Within HSE06, the (100) surface of Ru2Co3 in C2/m (10.9 Å film) is found to have a net spin moment of 1.88 Bohr magnetons per atom. Within r²SCAN+D3(BJ), a 2D slab of Na2H6PtO6 in P-3 (N = 2 layers) is found to have a cleavage energy E_cl of 0.64 J/m^2. Ta8Cr (110) in I4/mmm (film 20.6 angstroms in thickness) was studied in r²SCAN, where its avg. NN distance r_NN equals 2.753 Å, its slab thickness d between the centres of the outermost atoms equals 18.37 Å and its minimum atomic pair distance r_min equals 2.608 Å. Y3PtIn5 (10-10) in P-62m (film 6.4 angstroms in thickness) was studied in PBEsol (remark: doubtful), where its density of electronic states g(E) within roughly 0.2 eV on either side of the Fermi level equals 0.945 states/eV per atom.